We ran GW (G0W0 from r²SCAN) on CS$_{2}$O$_{3}$F$_{2}$ in P3$_{1}$21 and found that its computed E$_{gap}$ is 5.7 eV.
When ScVO3 in Ibca is calculated with DFT-HSE06, the computed E$_{gap}$ is 2.5 eV.
We ran DFT-HSE06 on cristobalite-type boron arsenate and found that its computed E$_{gap}$ is 6.9 eV.
When LiYAsH in P4/nmm is calculated with DFT-HSE06, the computed E$_{gap}$ is 1.1 eV.